Calculated properties

crystal & symmetry & case & functional & remark & result \\
\hline
aluminium nitride & - & migration of the lithium interstitial, q = +1 & CCSD(T) embedded in RPA+ & this method missed its lab check & [0 0 1] migration barrier 1.46 eV \\
zinc-blende ZnS & - & migration of the fluorine interstitial, q = -1 & DFT-r2SCAN & - & 3D migration energy barrier E_m 1.36 eV \\
wurtzite beryllia & - & indium–vacancy pair moving on the beryllium sublattice, q = -1 & RPA+ on HSE06's orbitals & this method missed its lab check & energy barrier for diffusion within the (0 0 1) plane 2.20 eV \\
corundum aluminium oxide & - & migration of the iron interstitial, q = +3, unpaired electrons: 1 & DFT-r2SCAN & 1 of the search's elastic bands or relaxations gave no result, which could hide a lower path; If the spin changes on the way, to 3 unpaired electrons, the barrier in r2SCAN in the smaller cell could be as low as 3.35 eV; If the spin changes on the way, to 5 unpaired electrons, the barrier in r2SCAN could be as low as 2.87 eV; In HSE06 the form with 5 unpaired electrons is 0.38 eV lower, and its own barrier is 2.80 eV; this method missed its lab check & [0 0 1] migration barrier 3.75 eV \\
magnesia & - & migration of the carbon interstitial, q = 0, unpaired electrons: 2 & RPA+ on r2SCAN's orbitals & this method missed its lab check & energy barrier for migration in three dimensions 2.95 eV \\
calcium copper oxide (CaCu₂O₄) & I4₁/a & calcium vacancy migration, ion charge: 2, path: the easiest & r2SCAN on a learned potential's paths & - & migration barrier 1.75 eV \\
HfSiO4 & - & F migration by the vacancy mechanism, zircon-type, on O's site, paired with a vacancy of O, charge +3 & DFT-r2SCAN & The guest and the vacancy have formal charges of one sign, so they may repel, and be kept together only by the definition; The r2SCAN search in 324 sites also met a path whose top is at only about 1.7 eV; this method missed its lab check & energy barrier for migration in three dimensions 2.44 eV \\
hexagonal lanthanum(III) oxide & - & migration of the tantalum interstitial, q = +5 & DFT-r2SCAN & - & migration energy barrier E_m parallel to the (0 0 1) plane 1.73 eV; three-dimensional diffusion barrier (upper limit) 2.76 eV \\